First-principles data

An O atom (bonded to 3 Ga; to 2 Ga without the defect; 2.72 Å from the defect) at an O vacancy holding one H (charge +1; as H on metal; the missing O was bonded to 1 In and 2 Ga; nearest metals Ga at 1.8 Å, Ga at 2.0 Å, In at 2.5 Å, In at 3.2 Å and Zn at 3.2 Å) in non-crystalline InGaZnO4 formed by cooling at 270 kelvin per picosecond was studied in LAK on r2SCAN geometries (remark: such values missed their lab check; a learned potential made the glass; includes a lasting rearrangement of the glass), where its C_Q(¹⁷O) equals 5.28 MHz.